DFT results

DFT-r2SCAN gives Cu<sub>4</sub>ZrYSi<sub>4</sub> (space group P4/mmm) a D(E) averaged from about 0.4 eV below to about 0.4 eV above E<sub>F</sub> of 0.207 states/eV per atom, a Hill shear modulus of 80.59 GPa, a modulus of elasticity (Hill average) of 202.5 GPa, an elastic stiffness coefficient c<sub>11</sub> of 235.1 GPa, an elastic stiffness coefficient c<sub>12</sub> of 65.39 GPa and an elastic stiffness coefficient c<sub>13</sub> of 103.5 GPa.

DFT-PBEsol predicts that Pt<sub>3</sub>Hf<sub>2</sub> (space group Fmmm) has a D(E) averaged from about 0.4 eV below to about 0.4 eV above E<sub>F</sub> of 0.463 states/eV per atom.

SOGGA11 gives a neutral O vacancy defect (site 3 of 3) in Ti<sub>4</sub>CO<sub>5</sub> (space group P-1) (30-atom cell) a D(E) averaged from about 0.4 eV below to about 0.4 eV above E<sub>F</sub> of 0.390 states/eV per atom.

r2SCAN+D3(BJ) predicts that ordered NbSnS<sub>3.5</sub>Se<sub>0.5</sub> (space group P3m1) has a D(E) averaged from about 0.4 eV below to about 0.4 eV above E<sub>F</sub> of 0.326 states/eV per atom.

DFT-HSE06 predicts that a Pd dopant on an Au site (next to 11 Au, 1 Pt and 1 Sr) in Au<sub>11</sub>PtSr (space group P-1) (1 in 22) has a D(E) averaged from about 0.4 eV below to about 0.4 eV above E<sub>F</sub> of 0.253 states/eV per atom.

BEEF-vdW predicts that a neutral Co vacancy (6-fold site) in Zr4Co7Ge3Si3 (space group R3m) (34-atom cell) (remark: doubtful: the average over energy may be far from the value at the Fermi level itself, and can even change the other way) has a D(E) averaged from about 0.4 eV below to about 0.4 eV above E<sub>F</sub> of 0.546 states/eV per atom.

DFT (LDA) gives a neutral Si vacancy defect (site 6 of 7) in ordered Ge<sub>0.0625</sub>Si<sub>0.9375</sub> (space group R3) (32-atom cell) a D(E) averaged from about 0.4 eV below to about 0.4 eV above E<sub>F</sub> of 0.187 states/eV per atom.

DFT-r2SCAN gives a neutral Ni vacancy defect in NiRh<sub>2</sub>MgN (space group P4/mmm) (30-atom cell) a D(E) averaged from about 0.4 eV below to about 0.4 eV above E<sub>F</sub> of 0.652 states/eV per atom.